| Formula | Case | Theory | Remark | Distance from Ga to its nearest atom [Å] |
|---|---|---|---|---|
| interstitial Ga in amorphous Al<sub>3</sub>O<sub>3</sub>N | charge state +2, averaged over the lowest-energy site in each cell | DFT (r2SCAN) | this method missed its lab check; a learned potential made the glass | 1.92 |